{"formula": "single He atom inserted into amorphous WSi2", "case": "model-averaged, top saddle of the lowest-energy percolating diffusion path", "xc": "r²SCAN", "remark": "a learned potential made the glass", "distance from He to the nearest host atom [Å]": 1.85, "coordination number of He": 2.3}